Computed values

Q: What does DFT (PBEsol) give for Li7ZnSi4 (Cm) (intermediate defect pair)?
A: The minimum Zn–Zn separation is 3.607 angstrom.